First-principles data

InGaZnO₄ with an amorphous structure, O atom (bonded to 1 In, 1 Ga and 2 Zn; 3.36 Å from the defect) at interstitial H (charge +1; as a hydroxyl; nearest metals Ga at 2.4 Å, Ga at 2.5 Å, Zn at 2.7 Å, Ga at 3.0 Å and Ga at 3.1 Å) by LAK on r2SCAN geometries (remark: such values missed their lab check; a learned potential made the glass) -> ¹⁷O quadrupolar coupling constant C_Q -1.41 MHz
gaseous AsCl2(NEt2)⁺, doublet, cation of: dichloro(diethylamino)arsine by ωB97X-D3(BJ) (remark: the ion is at best metastable) -> shortest As–Cl bond length (central atom to ligand) 2.122 Å, max. central atom-ligand distance d(As-Cl) 2.136 Å, distance between the arsenic and nitrogen atoms 1.951 Å, angle between two As–Cl bonds 101 deg, smallest angle between As–Cl and As–N bonds at the same As atom 92 deg, widest angle at arsenic between As–Cl and As–N bonds 98 deg
slab model of the orthorhombic Pca21 Hf₀.₅Zr₀.₅O₂ (011) surface (free-standing, 8 cation layers), polar axis c, Hf and Zr in alternate planes, with 1 × (F⁻ added on the positive face and O replaced by F on the negative face) per 37 Å² cell by LDA on r2SCAN+rVV10 geometries (remark: not checked against measurements) -> surface energy (mean of both faces, relative to the crystal and free HF and H2O at 0 K) 1.1 J m-2, E_form referenced to monoclinic P21/c bulk and free molecular HF and H₂O at 0 K 357.6 meV per cation, E(parent bulk) − E(monoclinic P21/c bulk) 43.3 meV per cation, E_vac(P+ face) − E_vac(P− face) 1.87 eV
otherwise clean Si(001)-2×1 in which one P atom sits in the nearest like top site that has no bond to the site, reaction SiH2Cl* → SiH2* + Cl* (decomposition of an adsorbed fragment; the group's Cl moves to a surface Si atom that is three or more bonds from its site, and its Si atom bonds to a surface Si atom that is two bonds from its site) at the two atoms of one dimer (Si-SiH2Cl and Si-Cl), 2.36 nm² cell by RPBE//r2SCAN+rVV10 (remark: not checked against measurements; a state with two lone dangling bonds may have a lower, spin-polarized form; its electronic state is in doubt) -> reaction energy (negative = exothermic) -0.28 eV
RuAl in Pm3̄m, cubic, in uniaxial strain normal to (110), lateral lattice held by r2SCAN (remark: run without spin, though a magnetic state lies lower at the highest stress; past the first instability in r2SCAN) -> minimum Al–Al distance at maximum stress among atoms that are neighbors in the unstrained crystal 2.98 Å, largest separation of initially neighboring aluminum atoms at the highest stress reached 3.36 Å
CH₃OH* on Al-terminated θ-CuAl₂(001) by detailed balance with unit sticking on rev-vdW-DF2 (remark: this method missed its lab check on binding energies) -> base-10 logarithm of the desorption rate constant in s⁻¹ at 200 °C 8.3, base-10 logarithm of the desorption rate constant in s⁻¹ at 300 °C 9.7, base-10 logarithm of the desorption rate constant in s⁻¹ at 400 °C 10.6
NiAl in Pm-3m, Cl on Ni's site by r2SCAN (remark: not checked against measurements) -> formation energy above that of the most favorable Cl site, at the Ni-rich extreme where the formation energy of a native defect falls to zero 0.90 eV, formation energy above that of the most favorable Cl site, at the Al-rich extreme where the formation energy of a native defect falls to zero 0.00 eV, formation energy relative to the most stable Cl site, at the midpoint of the chemical potential range 0.00 eV
gas-phase reaction BH2N(CH3)2 → CH3NCH2 + BH3 by ωB97M-V//PBE0-D3(BJ) (remark: not checked against measurements) -> ΔH_rxn at 298 K 260.4 kJ mol⁻¹
amorphous indium gallium zinc oxide with an atomic ratio of In:Ga:Zn = 4:2:3, O atom (bonded to 1 In, 1 Ga and 1 Zn; 2.71 Å from the defect) at an O vacancy holding two H (charge 0; as two H on metals; the missing O was bonded to 3 In and 1 Zn; nearest metals Zn at 2.1 Å, In at 2.2 Å, In at 2.3 Å, In at 2.5 Å and Zn at 3.1 Å) by r2SCAN (remark: such values missed their lab check; a learned potential made the glass; the sign means little, as η is near 1) -> ¹⁷O quadrupolar coupling constant C_Q -4.75 MHz, electric field gradient asymmetry parameter 0.97
gas-phase reaction AlEt3 + H2S → AlEt2(SH) + C2H6 by PBE0-D3(BJ) -> magnitude of the imaginary vibrational frequency at the first-order saddle point 833 cm^-1, transition-state S-H bond length (bond being broken) 1.539 Å, transition-state Al-C bond length (bond being broken) 2.090 Å, d(C-H) of the forming bond in the transition state 1.624 Å, d(Al-S) of the forming bond in the transition state 2.468 Å
KGa in Pnma, orthorhombic, r2SCAN structure, axes b < c < a by LAK + Boltzmann transport with a constant mean free path (remark: the same calculation in r2SCAN missed its lab check; the mean Hall coefficient's sign depends on the scattering that is assumed; may not be converged; so anisotropic that a polycrystal's value can lie far from the mean; numerically unsure, as it hardly conducts in one direction) -> ordinary RH at 295 K (H ∥ a, low-field limit, negative if electron-like) 4.52 ×10⁻¹⁰ m³/C, ordinary low-field Hall coefficient RH for B ∥ b at 295 K (negative for electrons) -64.2 ×10⁻¹⁰ m³/C, low-field ordinary Hall coefficient RH at 295 K for B ∥ c 30.0 ×10⁻¹⁰ m³/C, 295 K ordinary Hall coeff. (low field, avg. over directions, − for electrons, + for holes) -9.91 ×10⁻¹⁰ m³/C
Si-Si cleavage reaction between F⁻(aq) and the SiH(OH)₂-SiH₃ cluster model of silicon, 3 further explicit waters, etchant at 1 mol/L, an alternative to the lowest path found, associative path by PBE0-D3(BJ)/SMD//B3LYP-D4 (remark: this method missed its lab check) -> ΔG‡(25 °C, largest rise from reactants or any earlier minimum) 46.0 kJ mol⁻¹
amorphous ternary oxide containing gallium and zinc in a mole ratio of 1 to 5, Zn atom (bonded to 4 O at 1.96 to 2.03 Å) (the higher in coupling of 2 such), defect-free, quenched sample 1 by HSE06 on r2SCAN geometries (remark: such values missed their lab check; a learned potential made the glass) -> C_Q(⁶⁷Zn) 43.9 MHz
Al in Fm3̄m, cubic, substitutional iridium impurity by r2SCAN (remark: the same calculation in PBEsol missed its lab check) -> one third of the trace of the isotropic elastic dipole tensor, Tr(P)/3 (positive if the defect expands the lattice) -4.5 eV
a-TiO₂ (4.1 OH/nm²), reaction O-H* + MoO2Cl2 → O-MoO2Cl* + HCl at a full inhibitor layer of acetylacetone (enol) (bound by Hacac + OH* → C5H7O2* + H2O; 2.0 per nm²), less one molecule per cell,, 1.46 nm² cell, gas at 10 Pa by transition-state theory on r2SCAN+rVV10 (remark: not checked against measurements; from a constrained structure, not a true saddle; one patch of a glass that a learned potential made; with estimated vibrations) -> kB T² d ln k/dT for the reaction from the adsorbed state at 400 °C 0.74 eV, log10 of the attempt frequency for reaction from the adsorbed state in s⁻¹ at 400 °C 12.5, log10[k(400 °C)/s⁻¹] for the adsorbed precursor state reacting 7.0, log10 of the probability of reaction per gas-surface collision at 400 °C -1.8
gas-phase ion-pair formation e⁻ + SiMeI2 → SiI2⁻ + CH3⁺ + e⁻ by r2SCAN-D4//ωB97X-D3(BJ) (remark: not checked against measurements) -> reaction threshold energy from thermochemistry at 0 K 10.41 eV
c-In₂O₃, lanthanum incorporated on the indium sublattice, C2-symmetric In site, neutral by r2SCAN -> smallest eigenvalue of the on-site force-constant matrix of La 12.1 eV/Å², La self-force constant in the principal direction of intermediate stiffness 16.1 eV/Å², on-site spring constant k_max of lanthanum in the direction of greatest stiffness 19.2 eV/Å²
P2O5-SiO2 glass with an atomic ratio Si:P of 8:1 (model composition Si₃₂P₄O₇₄), reaction Si-O + H2O → Si-OH + H-O of one molecule with one Si-O bond, at one 1.63 Å bond picked for a low transition state, with the attacked Si bonded to 4 O, and the leaving O to 2 Si at an angle of 126° to the bond, with the molecule beside it, before it reacts by r2SCAN+rVV10 (remark: the glass is a bond-switching model) -> net Bader charge of the silicon atom under attack 3.26 e, leaving O Bader charge -1.63 e, Bader charge q of the O from the incoming molecule -1.22 e, transferred-H Bader charge 0.62 e
gas-phase formation of TaHBr₄ and Al(CH₃)₂Br from TaBr₅ and AlH(CH₃)₂ via ligand exchange by ωB97X-D3(BJ) -> d(Ta-Br) for the reacting bond of reactant 1 2.46 Å, Ta–Br Mayer bond order in the first reactant (reacting bond) 1.15, Hirshfeld charge of Ta in the first reactant 0.48 e, Al–H bond length (reacting bond, second reactant) 1.59 Å, Mayer bond order (MBO) of the reactive Al–H bond in the second reactant 0.94, Hirshfeld charge at the Al center of the second reactant 0.55 e
gaseous TaCl4⁻, triplet, anion of: tantalum tetrachloride by r2SCAN-D4//ωB97X-D3(BJ) (remark: the singlet is spin-contaminated, so the true gap may differ much; a ground state's spin is unsure) -> Eel(S = 0) − Eel(S = 1) 0.05 eV
the aqueous cleavage of the Si-O bond of Si(CH3)2(OH)-OH (a cluster model of a low-k organosilicate) by HF, 3 further explicit waters, etchant at 1 mol/L, an alternative to the lowest path found, direct path with no adduct by LC-ωPBE-D3(BJ)/SMD//B3LYP-D4 (remark: this method missed its lab check) -> ΔG‡(25 °C, largest rise from reactants or any earlier minimum) 98.3 kJ mol⁻¹
Ti₂GaN in P6₃/mmc, hexagonal, r2SCAN structure by LAK + Boltzmann transport with a constant mean free path (remark: not checked against measurements) -> transverse Lorentz-force magnetoresistance Δρ/ρ (mean over three axes, B × MFP = 100 T nm) 1.3 %, transverse Lorentz-force magnetoresistance Δρ/ρ (mean over three axes, B × MFP = 1000 T nm) 36 %, longitudinal orbital magnetoresistance Δρ/ρ at Bℓ = 100 T nm, averaged over three axes 0.45 %, longitudinal orbital magnetoresistance Δρ/ρ at Bℓ = 1000 T nm, averaged over three axes 10 %
HCHO on α-quartz SiO₂(0001) with 9.7 geminal silanols per nm², coverage 0.70 per nm², intact by RPBE-D3//r2SCAN+rVV10 (remark: the same calculation in r2SCAN+rVV10 missed its lab check; at best metastable, as a reacted form is lower in r2SCAN+rVV10) -> E_ads (negative for stable adsorption) -0.26 eV
monoclinic HfO₂, hafnium–oxygen divacancy, charge -2, on the O site with 3 Hf at 2.04 to 2.14 Å by r2SCAN (remark: such values missed their lab check) -> O 1s XPS binding energy shift from the pristine host (initial-state approximation, one atom 2.2 Å away from the defect center) -0.94 eV, O 1s XPS binding energy shift from the pristine host (initial-state approximation, one atom 2.3 Å away from the defect center) -1.35 eV, O 1s XPS binding energy shift from the pristine host (initial-state approximation, one atom 2.5 Å away from the defect center) -1.17 eV, O 1s XPS binding energy shift from the pristine host (initial-state approximation, one atom 2.6 Å away from the defect center) -1.05 eV, O 1s XPS binding energy shift from the pristine host (initial-state approximation, one atom 3.0 Å away from the defect center) -0.07 eV, O 1s EB(defective) − EB(pristine), initial state only, single atom, 3rd highest value of 3 kinds of site at 3.1 Å from the defect centre -0.35 eV